DFT results

Task: estimate the HISS result for Al on Si's site near the interface of SiO2 on the polar faces of Al0.25Ga0.75N (5.9 Å into the amorphous SiO2 from interface 1, the metal face, (0001), of Al0.25Ga0.75N against SiO2, at a site bonded to 4 O) (remark: one site in one model; the same calculation in HSE06 missed its lab check).
Answer: Fermi level position above the Al0.25Ga0.75N VBM where the stable charge state changes between 0 and -1 0.96 eV